Relaxed structures from a DFT study of interstitial H near the interface of Al2O3 on In-terminated InP(001)

They can include metastable forms and reference structures, such as a clean host or a free molecule. Learned potentials proposed many of the starting structures, and made any amorphous part.

A periodic cell (Al116H5In112O196P96, charge -1), relaxed in HSE06:
525
Lattice="11.8136 11.8136 0 -11.8136 11.8136 0 0.3338 0.4991 31.6408" pbc="T T T"
In -5.381 5.72 0.02
In -5.415 17.488 0.023
O 7.883 10.825 0.111
O -4.056 10.898 0.136
In 0.489 11.931 0.088
In -11.261 11.966 0.07
In -2.831 3.07 0.167
In 2.771 3.407 0.192
In -0.33 6.278 0.166
H -7.295 13.303 0.184
In -2.838 14.873 0.201
In 2.743 15.127 0.235
In -0.316 18.149 0.182
In -5.98 12.111 0.304
In 6.076 11.832 0.445
In -2.981 9.276 0.833
In 8.934 9.233 0.921
In -8.835 9.116 0.993
In 2.927 9.081 0.987
P 4.515 16.554 1.568
P -1.533 4.647 1.727
P 4.583 4.701 1.652
P -4.322 13.534 1.746
P 7.419 13.58 1.712
P -1.504 16.485 1.705
P 1.618 1.749 1.776
P 1.376 7.388 1.849
P -4.491 7.473 1.781
P 7.331 7.481 1.772
P -1.191 10.734 1.844
P 1.54 13.52 1.825
P 1.384 19.254 1.835
P 10.66 10.786 1.863
P -7.182 10.591 2.039
P 4.548 10.62 2.046
In 0.047 3.192 3.159
In 3.102 6.065 3.233
In -2.81 12.103 3.216
In 8.985 12.123 3.209
In -5.799 15.04 3.173
In 0.013 15.013 3.191
In 5.902 15.081 3.151
In 3.066 17.897 3.218
In -2.965 6.096 3.265
In 0.041 9.086 3.293
In -8.754 12.118 3.318
In -2.946 17.915 3.264
In 0.076 20.939 3.316
In -5.832 8.967 3.383
In 5.996 8.982 3.364
In 2.973 12.136 3.382
P -1.415 1.781 4.74
P -4.429 4.636 4.75
P 1.563 4.618 4.689
P -1.443 7.575 4.729
P -4.291 10.552 4.699
P 7.51 10.575 4.688
P -7.244 13.581 4.741
P 4.537 13.587 4.747
P 1.551 16.442 4.691
P -1.43 19.414 4.719
P -7.381 7.564 4.806
P 4.445 7.59 4.798
P 1.548 10.547 4.784
P -10.231 10.592 4.775
P -1.413 13.578 4.768
P -4.384 16.465 4.777
In 0.055 0.255 6.184
In -2.91 3.203 6.217
In 3.032 3.177 6.2
In -5.864 6.114 6.244
In 0.089 6.117 6.162
In 5.966 6.127 6.236
In -2.875 9.085 6.21
In 8.941 9.097 6.201
In -5.795 12.03 6.165
In 6.006 12.042 6.17
In 0.052 12.059 6.201
In -2.894 15.013 6.241
In 3.009 15.007 6.216
In 0.085 17.947 6.167
In -8.799 9.11 6.254
In 3.012 9.102 6.264
P 1.544 1.712 7.681
P -1.406 4.673 7.676
P 4.483 4.656 7.704
P -4.372 7.619 7.687
P 1.525 7.602 7.695
P 7.447 7.635 7.686
P -7.289 10.586 7.688
P -1.41 10.568 7.69
P 4.519 10.591 7.688
P 10.404 10.581 7.678
P -4.361 13.509 7.701
P 1.542 13.521 7.692
P 7.45 13.515 7.695
P -1.394 16.495 7.688
P 4.474 16.464 7.719
P 1.526 19.428 7.694
In 0.062 3.186 9.149
In -2.879 6.152 9.147
In -8.793 12.049 9.15
In -2.877 17.973 9.146
In 3.012 6.135 9.161
In -5.842 9.095 9.165
In 0.052 9.088 9.158
In 5.973 9.101 9.166
In -2.882 12.038 9.167
In 8.931 12.042 9.163
In 3.022 12.051 9.16
In -5.842 14.996 9.158
In 0.065 15.002 9.159
In 5.969 14.994 9.165
In 3.006 17.957 9.164
In 0.048 20.911 9.154
P -1.403 1.706 10.643
P -4.36 4.679 10.626
P 1.516 4.684 10.638
P -7.313 7.599 10.642
P 4.502 7.599 10.637
P -10.296 10.583 10.628
P -4.362 10.563 10.647
P 1.519 10.579 10.631
P 7.452 10.569 10.646
P -7.329 13.534 10.637
P -1.402 13.518 10.646
P 4.486 13.532 10.646
P -4.359 16.496 10.621
P 1.518 16.501 10.644
P -1.41 7.611 10.652
P -1.409 19.432 10.652
In -2.873 3.212 12.087
In 2.995 3.206 12.085
In -5.819 6.143 12.132
In 0.056 6.142 12.147
In 5.995 6.145 12.13
In -2.898 9.075 12.114
In 2.977 9.061 12.058
In 8.915 9.079 12.115
In 0.055 12.04 12.146
In 11.867 12.041 12.145
In -5.824 12.075 12.093
In 5.991 12.075 12.1
In -2.873 15.028 12.084
In 2.997 15.023 12.09
In 0.054 17.96 12.148
In 2.974 20.878 12.057
P -7.346 10.547 13.47
P 4.468 10.545 13.473
P 1.507 1.778 13.587
P -1.412 4.649 13.626
P 4.489 4.654 13.575
P -4.317 7.585 13.64
P 1.524 7.64 13.623
P 7.497 7.587 13.638
P -1.458 10.553 13.61
P 10.355 10.556 13.611
P -4.349 13.58 13.559
P 1.508 13.591 13.587
P 7.465 13.581 13.564
P -1.412 16.463 13.625
P 4.49 16.468 13.58
P 1.523 19.456 13.624
In -8.778 12.059 14.907
In 3.037 12.059 14.909
In 3.006 6.113 15.038
In -5.828 9.168 14.957
In 5.986 9.167 14.959
In 3.006 17.929 15.039
In -0.04 9.038 15.11
In -2.902 12.103 15.051
In 8.911 12.103 15.055
In -5.866 14.99 15.06
In 5.948 14.991 15.066
In -0.041 20.854 15.111
In 0.029 3.197 15.161
In -2.855 6.079 15.165
In 0.031 15.01 15.159
In -2.855 17.894 15.163
P 4.604 7.585 16.434
P 1.408 10.748 16.375
P -7.17 13.287 16.446
P 4.643 13.287 16.45
P 4.605 19.4 16.435
P 1.407 22.563 16.375
P -4.543 10.77 16.457
P 7.269 10.77 16.46
P 1.563 4.697 16.587
P -1.417 13.468 16.633
P 10.393 13.47 16.636
P -4.386 16.395 16.627
P 7.427 16.396 16.632
P 1.563 16.511 16.587
P -1.318 7.457 16.727
P -1.319 19.271 16.728
In 2.956 9.109 17.441
In 2.954 20.923 17.439
In -3.011 9.114 17.527
In 8.801 9.113 17.527
In -8.778 14.74 17.652
In 3.037 14.743 17.655
In -5.505 6.431 17.965
In 6.311 6.43 17.96
In -2.993 14.789 18.148
In 0.299 0.449 18.166
In 0.303 12.262 18.167
In 8.816 14.787 18.155
O 1.478 7.948 18.359
O 1.481 19.76 18.361
In 0.473 6.16 18.458
In -5.778 12.154 18.456
In 6.03 12.154 18.461
In 0.474 17.973 18.458
O -4.529 8.106 18.589
O 7.283 8.104 18.589
O 1.485 2.033 18.773
O 1.488 13.847 18.774
O -4.06 13.212 19.138
O 7.747 13.211 19.146
O -7.407 15.124 19.155
O 4.405 15.12 19.162
H -2.238 4.035 19.286
O -9.131 10.122 19.302
O 2.681 10.123 19.302
O -3.2 10.223 19.344
O 8.612 10.22 19.346
H -2.231 15.849 19.279
O 3.327 5.971 19.676
Al 1.301 8.993 19.747
O -7.51 12.483 19.746
O 3.329 17.784 19.681
Al 1.305 20.805 19.749
O 5.625 10.248 19.806
O -6.187 10.251 19.803
O 4.301 12.481 19.757
O 0.652 4.588 19.905
Al -4.688 9.287 19.913
Al 7.124 9.284 19.913
O 0.655 16.4 19.904
Al 4.55 4.811 20.005
O -0.4 9.344 20.006
Al 4.551 16.622 20.01
O -5.791 17.631 19.955
O 6.024 17.629 19.959
O -0.395 21.158 20.009
O -0.313 11.79 20.078
O 11.488 11.792 20.075
Al 1.083 2.912 20.236
Al 1.086 14.725 20.238
Al -1.736 10.647 20.324
Al 10.076 10.642 20.324
Al -7.85 10.835 20.319
Al 3.961 10.832 20.324
O -0.128 6.933 20.616
O -0.125 18.744 20.616
Al -7.466 14.035 20.739
Al 4.343 14.031 20.75
O -0.445 2.46 21
Al -3.885 13.226 20.952
Al 7.919 13.224 20.96
O -0.437 14.271 21.009
O 2.23 8.312 21.099
O -5.596 13.988 21.115
O 6.21 13.982 21.127
O 2.234 20.125 21.103
O 2.556 2.919 21.223
Al 3.032 6.785 21.151
O 2.556 14.73 21.23
Al 3.034 18.597 21.157
O 9.482 12.249 21.333
O -2.322 12.253 21.328
Al 0.382 5.484 21.393
O -4.699 8.218 21.373
O 7.117 8.215 21.375
Al 0.387 17.295 21.392
Al -5.66 6.699 21.535
Al 6.152 6.699 21.531
Al -0.883 8.327 21.495
Al -0.877 20.138 21.497
O -2.287 9.527 21.592
O -7.107 15.813 21.587
O 4.705 15.811 21.593
O -2.284 21.333 21.591
O -3.317 14.862 21.692
O 8.488 14.862 21.696
Al -0.479 12.601 21.795
Al 11.324 12.603 21.792
O -8.67 10.636 21.977
O 3.144 10.633 21.982
Al -1.601 3.245 22.129
O 2.048 5.629 22.132
O 4.491 6.884 22.132
O 7.259 11.948 22.14
O -4.547 11.95 22.126
Al -1.594 15.054 22.138
Al -5.157 15.472 22.124
Al 6.649 15.473 22.131
O 2.05 17.438 22.135
O 4.493 18.696 22.138
O -7.573 12.966 22.325
O 4.234 12.963 22.344
O -0.951 4.878 22.401
O -0.942 16.688 22.401
O -10.62 12.704 22.532
O 1.2 12.703 22.549
O -4.941 17.239 22.543
Al 3.012 4.06 22.59
O -1.997 7.374 22.62
Al 2.119 9.241 22.623
Al 3.01 15.872 22.596
O 6.866 17.238 22.552
O -1.987 19.185 22.63
Al 2.122 21.056 22.627
Al 8.432 8.55 22.673
Al -3.387 8.555 22.672
O 0.301 9.035 22.68
O 0.304 20.848 22.681
Al -5.899 12.871 22.802
Al 5.907 12.867 22.817
Al -2.903 11.508 23.005
Al 8.907 11.507 23.009
Al -9.002 12.129 22.974
Al 2.811 12.114 22.999
O -1.007 11.442 23.189
O 10.803 11.441 23.192
O -0.896 2.281 23.438
O -0.89 14.095 23.451
O -5.358 14.47 23.565
O 6.446 14.468 23.574
Al -1.641 6.016 23.651
Al -1.622 17.823 23.654
O 1.551 3.708 23.751
O 2.847 8.087 23.777
O -3.318 9.969 23.845
O 8.498 9.965 23.847
O 1.561 15.516 23.77
O 2.847 19.898 23.781
Al 0.975 2.021 23.944
O 4.094 4.731 23.872
O 4.094 16.541 23.878
Al 3.771 6.545 23.976
O -4.252 7.697 24.013
O 7.565 7.693 24.017
Al -0.087 10.205 23.974
Al 0.978 13.831 23.96
Al 3.774 18.357 23.986
Al -0.086 22.017 23.974
O 1.745 10.313 24.225
O -3.043 12.906 24.158
O 8.766 12.91 24.157
Al -4.643 17.82 24.244
O 1.743 22.124 24.228
Al -4.668 6.015 24.256
O -2.943 16.999 24.446
O -2.955 5.193 24.454
O -9.081 13.037 24.516
O 2.738 13.014 24.548
O -0.165 6.355 24.589
O -5.723 12.229 24.559
O 6.096 12.229 24.59
O -0.151 18.153 24.602
Al 1.11 5.096 24.845
Al -4.548 13.531 24.8
Al 7.266 13.536 24.803
O 5.267 6.84 24.856
Al 1.129 16.899 24.874
O 5.275 18.652 24.858
Al -1.593 13.455 25.118
Al 10.218 13.453 25.107
Al 2.354 8.951 25.242
Al 2.358 20.766 25.245
Al 8.132 8.947 25.287
Al -3.688 8.953 25.286
O 0.188 1.409 25.397
O 2.547 5.943 25.363
O -0.864 9.562 25.412
O 0.195 13.232 25.42
Al 4.975 16.332 25.392
Al -6.829 16.351 25.387
O -5.092 16.569 25.412
O 6.711 16.556 25.414
O 2.562 17.753 25.385
O -0.863 21.368 25.411
O -5.497 9.559 25.58
O 6.321 9.559 25.591
O -2.422 7.591 25.754
O -2.413 19.393 25.758
Al -3.37 4.131 25.909
Al -0.506 7.762 25.874
Al -3.359 15.944 25.908
Al -0.496 19.567 25.878
O -1.672 3.317 25.979
Al -5.786 11.237 26.037
Al -8.178 13.206 26.038
O -1.655 15.141 25.982
Al -6.441 8.155 26.067
Al 5.367 8.156 26.058
Al 6.041 11.235 26.069
Al 3.639 13.185 26.072
O 4.557 14.75 26.134
O -7.24 14.759 26.116
O -4.032 14.31 26.227
O 7.766 14.304 26.242
O 0.96 4.293 26.423
O 1.196 8.308 26.372
O 3.684 8.738 26.355
O 1.202 20.116 26.375
O 3.688 20.551 26.356
O -2.128 12.282 26.503
O 9.682 12.279 26.498
O 0.995 16.086 26.457
O -7.297 11.817 26.714
O 4.53 11.803 26.751
O -3.262 9.729 26.888
O 8.552 9.72 26.889
Al -1.587 10.523 26.89
Al 10.228 10.515 26.887
Al 0.689 0.968 26.983
O 4.447 5.321 26.997
Al 0.7 12.786 27.008
O 4.455 17.113 27.004
Al 2.554 5.089 27.106
Al 2.575 16.889 27.149
Al -0.454 3.597 27.24
O -0.773 6.548 27.205
Al -2.54 6.658 27.245
O -5.277 7.422 27.232
O 0.208 11.17 27.244
O -0.758 18.351 27.211
Al -2.523 18.457 27.247
O 0.201 22.981 27.237
O 6.521 7.45 27.253
O -9.482 13.228 27.27
O 2.345 13.234 27.315
Al -0.446 15.403 27.253
O -3.213 5.056 27.447
O -4.933 12.105 27.355
O 6.898 12.082 27.418
O -3.209 16.865 27.447
Al -3.44 13.098 27.597
Al 8.385 13.105 27.6
Al 2.557 8.082 27.745
Al 2.562 19.888 27.744
Al 4.77 15.442 27.895
Al -7.067 15.46 27.883
O -0.311 1.999 28.039
O 1.882 6.423 28.094
O -0.319 13.807 28.054
O 1.889 18.231 28.11
O 2.984 3.761 28.26
Al 5.512 6.316 28.267
Al -4.17 8.886 28.262
Al 7.631 8.863 28.253
Al 5.526 18.124 28.258
O -1.041 9.439 28.427
O 3.033 15.593 28.367
O -1.029 21.249 28.427
O 4.118 7.541 28.533
Al -6.482 12.185 28.499
Al 5.355 12.16 28.546
O 4.126 19.338 28.519
Al 0.23 6.145 28.561
O -5.757 9.642 28.59
O 6.063 9.674 28.635
O -7.001 13.9 28.635
O 4.847 13.876 28.632
O -5.694 16.432 28.615
O 6.12 16.426 28.638
Al 0.238 17.944 28.572
O -3.005 7.498 28.668
O -3.293 14.495 28.741
O -3 19.295 28.664
O -0.174 4.438 28.813
O 1.964 9.525 28.849
Al 0.373 10.373 28.78
O 8.524 14.497 28.75
O -0.164 16.24 28.828
O 1.966 21.328 28.847
Al 0.385 22.186 28.773
Al -8.815 13.733 28.891
Al 3.028 13.725 28.946
Al -3.972 16.064 28.919
Al 7.846 16.069 28.919
O -2.646 12.137 29.055
O 9.196 12.142 29.053
O -8.192 11.938 29.282
O 3.662 11.935 29.339
Al -1.194 13.043 29.432
Al 10.65 13.047 29.425
Al -6.669 8.535 29.552
Al 5.143 8.539 29.568
Al -1.828 8.414 29.69
O 8.456 9.553 29.749
Al -1.826 20.223 29.679
O -0.366 7.129 29.813
O -3.368 9.575 29.779
O -0.369 18.919 29.824
O -5.742 7.066 29.938
O 6.069 7.069 29.946
O -0.052 11.716 29.906
O -5.419 12.009 29.938
O -0.012 23.547 29.897
Al -8.812 10.497 29.953
Al 2.995 10.494 29.966
Al -3.833 11.242 30.033
Al 8.026 11.214 29.996
O 6.426 12.03 30.032
O 1.742 2.208 30.15
O 1.707 13.954 30.148
Al 0.534 3.526 30.193
Al 0.543 15.299 30.188
H -7.742 15.856 30.426
O -3.726 4.824 30.631
O -3.737 16.62 30.638
O -0.93 2.503 30.722
O -7.673 9.358 30.687
O 4.138 9.359 30.707
O -0.938 14.31 30.733
H 4.252 14.843 30.857
O 1.159 4.788 31.238
O 1.27 16.539 31.205
O -1.486 8.448 31.442
O -9.693 10.843 31.427
O 2.098 10.834 31.43
O -1.442 20.287 31.425
